Computed values

Ni in place of one Si atom 2.5 Å below the Ni/Si-terminated NiSi(111) surface, axes b < a < c / r²SCAN+rVV10 on rescaled rev-vdW-DF2 geometries (remark: the same calculation in rev-vdW-DF2 missed its lab check on pure metals; a whole plane shifted sideways, so it may depend on the slab's size; metastable, as a structure with a displaced host atom lies lower) / Ni-for-Si replacement energy (reference states: ferromagnetic solid for Ni, elemental solid for Si): 1.49 eV / energy of the impurity at this site relative to the same kind of site 4.9 Å deep (negative means more stable here): -0.09 eV
F in place of one Si atom 4.5 Å below the Si-terminated IrSi(011) surface, axes b < a < c / r²SCAN+rVV10 on rescaled rev-vdW-DF2 geometries (remark: the same calculation in rev-vdW-DF2 missed its lab check on pure metals) / substitution energy of F for Si (F referenced to gas-phase HF minus ½ H$_{2}$, Si to solid Si): 4.43 eV
Ti_Rh substitutional defect in the outermost plane of the stepped Rh(211) facet / RPBE on rescaled rev-vdW-DF2 geometries (remark: the same calculation in rev-vdW-DF2 missed its lab check on pure metals) / substitution energy of Ti for Rh relative to bulk Ti and bulk Rh: -1.95 eV / energy of the impurity at this site relative to the same kind of site 4.5 Å deep (negative means more stable here): 0.23 eV
arsenic replacing one silicon atom in the topmost atomic plane of the cobalt/silicon-terminated (100) surface of CoSi / BEEF-vdW on rescaled rev-vdW-DF2 geometries (remark: the same calculation in rev-vdW-DF2 missed its lab check on pure metals; the clean slab may be magnetic) / ΔE for host + AsH$_{3}$(g) → host with As in place of one Si + 3/2 H$_{2}$(g) + Si(s): -0.81 eV
single Ta-for-Mo substitution 1.7 Å deep in the Si-terminated (10$\bar{1}$1) slab of hexagonal MoSi$_{2}$ / BEEF-vdW on rescaled rev-vdW-DF2 geometries (remark: the same calculation in rev-vdW-DF2 missed its lab check on pure metals) / substitution energy of Ta for Mo relative to bulk Ta and bulk Mo: 0.00 eV / energy of the impurity at this site relative to the same kind of site 4.6 Å deep (negative means more stable here): -0.12 eV
one germanium atom incorporated on the aluminum sublattice of NiAl at 2.1 Å below the Al/Ni-terminated (110) face / BEEF-vdW on rescaled rev-vdW-DF2 geometries (remark: the same calculation in rev-vdW-DF2 missed its lab check on pure metals) / substitution energy of Ge for Al relative to bulk Ge and bulk Al: 1.00 eV / energy of the impurity at this site relative to the same kind of site 4.2 Å deep (negative means more stable here): -0.13 eV
Si in place of one Ru atom 4.4 Å below the Ru(10-11) surface / rev-vdW-DF2 (remark: this method missed its lab check on pure metals) / substitution energy of Si for Ru relative to bulk Si and bulk Ru: -0.35 eV
one Ag atom replacing one Al atom 4.7 Å under the Al-terminated (001) face of theta-phase CuAl$_{2}$ / r²SCAN+rVV10 on rescaled rev-vdW-DF2 geometries (remark: the same calculation in rev-vdW-DF2 missed its lab check on pure metals) / substitution energy of Ag for Al relative to bulk Ag and bulk Al: 0.52 eV
Ru in place of one N atom 2.4 Å below the N-terminated ε-TaN(10-11) surface, Ru displaced from the lattice site after relaxation / RPBE on rescaled rev-vdW-DF2 geometries (remark: the same calculation in rev-vdW-DF2 missed its lab check on pure metals; metastable, as a structure with a displaced host atom lies over 1 eV lower) / substitution energy (Ru taken from solid Ru, N returned to gaseous NH3 minus 3/2 H2): 5.61 eV / energy of the impurity at this site relative to the same kind of site 4.8 Å deep (negative means more stable here): -0.47 eV
Al on Ru's site in amorphous Ru50Ta50, mean over sites / DFT-r2SCAN (remark: not checked against measurements; a learned potential made the glass; only 2 sites gave a value) / substitution energy relative to bulk Al and bulk Ru: -0.67 eV
Ru in place of one Ni atom in the top plane of the ferromagnetic Ni(100) surface / RPBE on rescaled rev-vdW-DF2 geometries (remark: the same calculation in rev-vdW-DF2 missed its lab check on pure metals) / Ru-on-Ni substitutional formation energy E$_{form}$ with chemical potentials from the elemental solids (Ni ferromagnetic): 0.66 eV / energy of the impurity at this site relative to the same kind of site 5.2 Å deep (negative means more stable here): 0.22 eV
Ag_Si defect 1.4 Å beneath the Si-terminated MnP-type RhSi(011) surface, Ag relaxes to an off-site position, axes chosen so that b < a < c / r²SCAN+rVV10 on rescaled rev-vdW-DF2 geometries (remark: the same calculation in rev-vdW-DF2 missed its lab check on pure metals) / substitution energy of Ag for Si relative to bulk Ag and bulk Si: 2.92 eV / energy of the impurity at this site relative to the same kind of site 4.2 Å deep (negative means more stable here): -0.75 eV
Br_Al in Al$_{3}$Ta(110) (Al termination, depth 1.1 Å), Br displaced from the lattice site after relaxation / RPBE on rescaled rev-vdW-DF2 geometries (remark: the same calculation in rev-vdW-DF2 missed its lab check on pure metals; metastable, as the impurity lies lower away from the site) / substitution energy of Br for Al (Br referenced to gas-phase HBr minus ½ H$_{2}$, Al to solid Al): 2.30 eV / energy of the impurity at this site relative to the same kind of site 4.0 Å deep (negative means more stable here): -2.19 eV
Al-terminated γ-TiAl(110) with one Al atom replaced by As at a depth of 2.7 Å, orientation given in four-atom-cell notation / BEEF-vdW on rescaled rev-vdW-DF2 geometries (remark: the same calculation in rev-vdW-DF2 missed its lab check on pure metals) / ΔE for host + AsH$_{3}$(g) → host with As in place of one Al + 3/2 H$_{2}$(g) + Al(s): -0.77 eV / energy of the impurity at this site relative to the same kind of site 5.5 Å deep (negative means more stable here): 0.07 eV
Mg-doped Mo(100) (one substitutional dopant, site 3.0 Å below the surface) / BEEF-vdW on rescaled rev-vdW-DF2 geometries (remark: the same calculation in rev-vdW-DF2 missed its lab check on pure metals) / substitution energy of Mg for Mo relative to bulk Mg and bulk Mo: 0.67 eV
Mo-doped Ir(111) (one substitutional dopant, site 2.2 Å below the surface) / RPBE on rescaled rev-vdW-DF2 geometries (remark: the same calculation in rev-vdW-DF2 missed its lab check on pure metals) / substitution energy of Mo for Ir relative to bulk Mo and bulk Ir: -1.68 eV / energy of the impurity at this site relative to the same kind of site 4.4 Å deep (negative means more stable here): -0.45 eV
In in place of one Rh atom 2.3 Å below the Al/Rh-terminated RhAl(110) surface / RPBE on rescaled rev-vdW-DF2 geometries (remark: the same calculation in rev-vdW-DF2 missed its lab check on pure metals; metastable, as a structure with a displaced host atom lies over 1 eV lower) / ΔE for host + InH$_{3}$(g) → host with In in place of one Rh + 3/2 H$_{2}$(g) + Rh(s): 1.39 eV / energy of the impurity at this site relative to the same kind of site 4.3 Å deep (negative means more stable here): -0.85 eV
Si in place of one W atom 5.1 Å below the Si-terminated tetragonal WSi2(112) surface / rev-vdW-DF2 (remark: this method missed its lab check on pure metals) / substitution energy of Si for W relative to bulk Si and bulk W: 3.50 eV
Ni-doped Pd(111) (one substitutional dopant, site 4.5 Å below the surface) / BEEF-vdW on rescaled rev-vdW-DF2 geometries (remark: the same calculation in rev-vdW-DF2 missed its lab check on pure metals; magnetic, but relaxed without spin) / Ni-for-Pd replacement energy (reference states: ferromagnetic solid for Ni, elemental solid for Pd): 0.18 eV
Pt_Si in NiSi$_{2}$(111) (Si termination, depth 4.6 Å) / r²SCAN+rVV10 on rescaled rev-vdW-DF2 geometries (remark: the same calculation in rev-vdW-DF2 missed its lab check on pure metals) / substitution energy of Pt for Si relative to bulk Pt and bulk Si: -0.55 eV
Cl substituting for one Al atom in the top layer of Al/Ir-terminated IrAl(110), Cl displaced from the lattice site after relaxation / r²SCAN+rVV10 on rescaled rev-vdW-DF2 geometries (remark: the same calculation in rev-vdW-DF2 missed its lab check on pure metals) / substitution energy of Cl for Al (Cl referenced to gas-phase HCl minus ½ H$_{2}$, Al to solid Al): 2.04 eV / energy of the impurity at this site relative to the same kind of site 4.4 Å deep (negative means more stable here): -5.85 eV
Zn in place of one Al atom 5.4 Å below the Al-terminated Al3Ti(110) surface / rev-vdW-DF2 (remark: this method missed its lab check on pure metals) / substitution energy of Zn for Al relative to bulk Zn and bulk Al: 0.49 eV
Mo in place of one Si atom 0.6 Å below the Si-terminated C54-TiSi2(111) surface, axes a < b < c / BEEF-vdW on rescaled rev-vdW-DF2 geometries (remark: the same calculation in rev-vdW-DF2 missed its lab check on pure metals; the clean surface is partly reconstructed) / substitution energy of Mo for Si relative to bulk Mo and bulk Si: 2.16 eV / energy of the impurity at this site relative to the same kind of site 4.4 Å deep (negative means more stable here): 0.53 eV
substitutional Cu on the Ti site in amorphous Ti$_{42}$C$_{17}$N$_{41}$, mean across local environments, one per site / RPBE on r²SCAN geometries (remark: not checked against measurements; a learned potential made the glass) / substitution energy relative to bulk Cu and bulk Ti: 3.50 eV
Ga in place of one Co atom in the top plane of the ferromagnetic Co(0001) surface / RPBE on rescaled rev-vdW-DF2 geometries (remark: the same calculation in rev-vdW-DF2 missed its lab check on pure metals) / E$_{sub}$ (Ga from GaH$_{3}$(g) − 3/2 H$_{2}$(g), Co to FM bulk Co): -2.23 eV / energy of the impurity at this site relative to the same kind of site 4.0 Å deep (negative means more stable here): -0.81 eV
tungsten substituting for a single nickel atom 4.4 Å beneath the nickel-terminated (100) surface of delta-Ni$_{2}$Si, lattice parameters b < a < c / rev-vdW-DF2 (remark: this method missed its lab check on pure metals; the clean slab may be magnetic) / W-on-Ni substitutional formation energy E$_{form}$ with chemical potentials from the elemental solids (Ni ferromagnetic): 1.52 eV
substitutional Pt on the Ta site in amorphous TaN, mean across local environments, one per site / DFT-r2SCAN (remark: not checked against measurements; a learned potential made the glass) / substitution energy relative to bulk Pt and bulk Ta: 2.75 eV
one Ru dopant at a first-layer Cu lattice site of the Cu(110) slab / BEEF-vdW on rescaled rev-vdW-DF2 geometries (remark: the same calculation in rev-vdW-DF2 missed its lab check on pure metals) / substitution energy of Ru for Cu relative to bulk Ru and bulk Cu: 1.92 eV / energy of the impurity at this site relative to the same kind of site 3.7 Å deep (negative means more stable here): 1.06 eV
substitutional Hg on the Pd site in amorphous Pd$_{78}$Cu$_{6}$Si$_{16}$, mean across local environments, one per site / DFT-r2SCAN (remark: not checked against measurements; a learned potential made the glass) / substitution energy relative to bulk Hg and bulk Pd: 0.51 eV
substitutional W on the Ni site in amorphous Ni$_{60}$Nb$_{40}$, mean across local environments, one per site / PBEsol on r²SCAN geometries (remark: not checked against measurements; a learned potential made the glass; only 2 sites gave a value) / substitution energy relative to bulk W and bulk Ni: 1.32 eV
B_Si in ZrSi$_{2}$(021) (Si termination, depth 0.4 Å), axes c < a < b, B relaxes off the site / rev-vdW-DF2 (remark: this method missed its lab check on pure metals) / ΔE for host + BH$_{3}$(g) → host with B in place of one Si + 3/2 H$_{2}$(g) + Si(s): 0.24 eV / energy of the impurity at this site relative to the same kind of site 5.3 Å deep (negative means more stable here): -0.53 eV
As_Sc in Al$_{3}$Sc(111) (Al/Sc-terminated, site depth 4.9 Å), As displaced from the lattice site after relaxation / BEEF-vdW on rescaled rev-vdW-DF2 geometries (remark: the same calculation in rev-vdW-DF2 missed its lab check on pure metals) / ΔE for host + AsH$_{3}$(g) → host with As in place of one Sc + 3/2 H$_{2}$(g) + Sc(s): 2.34 eV